{"formula": "CoGe₂", "sg": "Fm3̄m, #225", "xc": "RPA@r2SCAN", "ΔHf [eV per atom]": -0.01}
{"formula": "SbTaO₄", "sg": "I4₁/a, #88", "xc": "GGA-PBEsol", "ΔHf [eV per atom]": -2.13}
{"formula": "Ti4AlN2S", "sg": "P-6m2", "xc": "RPA@r2SCAN", "ΔHf [eV per atom]": -1.41}
{"formula": "Zn₃PBrI₂", "sg": "Pm, #6", "xc": "PBEsol+D3(BJ)", "remark": "doubtful: it includes the strain energy of another functional's geometry", "ΔHf [eV per atom]": -0.64}
{"formula": "AlBAs₂", "sg": "Pmn2₁, #31", "xc": "r²SCAN", "ΔHf [eV per atom]": -0.16}
{"formula": "ordered KBaAs₀.₂₅P₀.₇₅", "sg": "P4̄3m, #215", "xc": "r²SCAN", "ΔHf [eV per atom]": -0.90}
{"formula": "NaBaTeF", "sg": "P4/nmm", "xc": "DFT-LDA", "remark": "doubtful: it includes the strain energy of another functional's geometry", "ΔHf [eV per atom]": -2.32}
{"formula": "SrSc2Te4", "sg": "P2/m", "xc": "r²SCAN", "ΔHf [eV per atom]": -1.61}
{"formula": "MgCuLa", "sg": "P-62m", "xc": "r²SCAN", "ΔHf [eV per atom]": 0.06}
{"formula": "ordered GaTe₀.₅S₀.₅", "sg": "R3m, #160", "xc": "mBEEF", "remark": "doubtful: it includes the strain energy of another functional's geometry", "ΔHf [eV per atom]": -0.48}
{"formula": "LaCo₂GeSi", "sg": "I4mm, #107", "xc": "HSE", "remark": "doubtful: it includes the strain energy of another functional's geometry", "ΔHf [eV per atom]": -0.50}
{"formula": "AgCuGa₂", "sg": "Pmm2, #25", "xc": "HSE", "remark": "doubtful: it includes the strain energy of another functional's geometry", "ΔHf [eV per atom]": 0.01}
{"formula": "Li2TiI6", "sg": "R-3", "xc": "r2SCAN+D3(BJ)", "ΔHf [eV per atom]": -1.33}
{"formula": "Ba2MgH6", "sg": "P-3m1", "xc": "HSE", "ΔHf [eV per atom]": -0.52}
{"formula": "CuFeSb", "sg": "P4/nmm", "xc": "r²SCAN", "ΔHf [eV per atom]": 0.05}
{"formula": "Ga2AlB2P5", "sg": "Cm", "xc": "DFT-LDA", "ΔHf [eV per atom]": -0.31}